{"formula": "Ag3Mg2BiO6", "sg": "C2/m", "xc": "r²SCAN", "mean distance from the Ag site to its 6 nearest neighbours [Å]": 2.798}
{"formula": "Rb2AgTlI4", "sg": "P2/m", "xc": "HSE", "mean distance from the Ag site to its 6 nearest neighbours [Å]": 3.335}
{"formula": "Ag5F2H3", "sg": "C2/m, no. 12", "xc": "r²SCAN", "mean distance from the Ag site to its 6 nearest neighbours [Å]": 2.329}